Simulation summary

With rev-vdW-DF2, we obtain for the band of the antisymmetric C-H stretch of CH2 bonded to C and Zn (mixed with the antisymmetric C-H stretch of CH3 bonded to C; one mode per cell) at the reacting site before the step ZnEt* → Zn* + Et* (earlier: ZnEt2 dissociates at its bond to Et) on uncovered (0001) face of ruthenium (supercell cross-section 1.0 nm²) a mean length of the stretching bonds of 1.104 Å. Calculations on ZnSe:I (F-43m, N_I = 6.9×10²⁰ cm⁻³, 3.12% of Se sites) (periodic neutral impurities, r2SCAN lattice of the undoped host, spin-orbit coupling neglected) with r²SCAN (remark: the same calculation in HSE06 missed its lab check) yield a calculated change in the band gap on doping (between the host-like band edges) of 0.021 eV.